Simulation summary

| Compound | Space group | Method | Result |
|---|---|---|---|
| CsCuCdS2 | C2221 | r2SCAN+rVV10 | volume 26.0 Å³ per atom |
| orthorhombic BiThTe | Cmcm | r2SCAN+rVV10 | energy of formation -1.07 eV per atom |